formula, symmetry, case, method, remark, shortest Y–neighbor distance in the first coordination shell [Å], distance from yttrium to the furthest atom in its first coordination sphere [Å]
Y2GeO5, C2/c, -, DFT-PBEsol, -, 2.190, 2.613
LaYAl₂O₆, R32, (101̄0)-plane biaxial strain: -3%, DFT-PBEsol, "doubtful: the cells may differ in a second way, such as a distortion that only some of them made, so their differences needn't come from the stated change", 2.285, 2.311
YGaAl₄N₆, Cm, -, DFT-PBE, -, 2.140, 2.307
YInN₂, Cm, -, DFT-PBEsol, -, 2.350, 2.442
YSc₂Al₃N₆, C2/m, -, DFT-PBEsol, -, 2.283, 2.287
YGa₂AlN₄, Pm, -, DFT-PBEsol, -, 2.137, 2.285
Y₃Sc₄N₇, Cm, -, DFT-r2SCAN, -, 2.297, 2.452
Y₂Sc₃N₅, C2/m, -, DFT-PBEsol, -, 2.323, 2.424
YAl₃O₆, C2/m, -, DFT-PBE, -, 2.231, 2.377
M-YNbO₄, -, -, DFT-PBEsol, -, 2.294, 2.403
La₃YO₆, Pm, -, DFT-r2SCAN, -, 2.238, 2.256